Calculated properties

We ran PBE on the (110) surface plane of B2 CoFe [Pm-3m] (slab thickness = 8.0 Å) and found that its magnetic moment is 2.2 μB per atom. We ran PBE on the (110) surface plane of chalcopyrite copper indium diselenide (slab thickness = 6.1 Å) and found that its electron affinity is 4.2 eV. In the lab, CuInSe2 (chalcopyrite, I-42d) shows an electron affinity of 4.58 eV (300 K). When Ru3RhAl4 [Im-3m] is calculated with PBEsol, the bulk modulus is 218 GPa. We ran PBE+D3(BJ) on the (0001) surface plane of Bi2O3 (bismuth oxide) [R-3c] (slab thickness = 9.2 Å) and found that its ionization energy is 3.9 eV. We ran PBE on an yttrium-for-hafnium substitution (Y_Hf) in rocksalt hafnium carbide [Fm-3m] (sublattice concentration 1/16) (remark: doubtful: it includes the strain energy of another functional's geometry) and found that its substitution energy is 1.9 eV. When FePtNi2 [Pmmm] is calculated with PBE, the magnetic moment is 1.1 μB per atom. We ran PBE on the (11-20) surface plane of beta-tellurium trioxide (slab thickness = 5.1 Å) and found that its ionization energy is 8.7 eV. When Nb4CN4 [I4/m] is calculated with PBE, the formation energy is -0.9 eV per atom. When a sheet of AlSe [C2/m] (2 layers) is calculated with rev-vdW-DF2, the ionization energy is 5.2 eV. When ordered PbS0.5Se0.5 [R-3m] is calculated with SevenNet-0 (machine-learned potential), the volume is 29 Å³ per atom. When a neutral missing sulfur atom (v_S) (site 3 of 6) in a sheet of Bi3SbS6 (30-atom simulation cell) is calculated with PBE, the ionization energy is 5.2 eV. When a lead-for-indium substitution (Pb_In) in KInTe2 [I4/mcm] (sublattice concentration 1/8) is calculated with LDA (remark: doubtful: it includes the strain energy of another functional's geometry), the substitution energy is 0.8 eV. We ran PBE on Tl2ZnI2Cl2 [P2_1] and found that its volume is 37 Å³ per atom. When the (110) surface of MgO [Fm-3m] (18.0 Å film) is calculated with HSEsol, the electron affinity is 2.3 eV. As measured, MgO (Fm-3m) has an electron affinity of 1 eV. We ran PET-OMat-S+D3(BJ) (machine-learned potential) on a titanium-for-zirconium substitution (Ti_Zr) in ordered Hf0.5Zr0.5O2 [Pmn2_1] (sublattice concentration 1/4) and found that its substitution energy is 1.5 eV. When a carbon-for-nitrogen substitution (C_N) (site 2 of 2) in β-tin nitride (sublattice concentration 1/16) is calculated with PBEsol, the substitution energy is 2.9 eV.